Calculated properties

Crystal  Space group  measured  Theory  Calculated density [g/cm3]  Decomposition energy (negative if stable) [meV/atom]  E_coh [eV per atom]  Total density of states (TDOS) at EF [per eV per atom]
cubic MnBe2  Fd-3m  MnBe2 (P63/mmc): density 4.494 g/cm³ (X-ray density)  r2SCAN  4.32  -118  3.85  0.19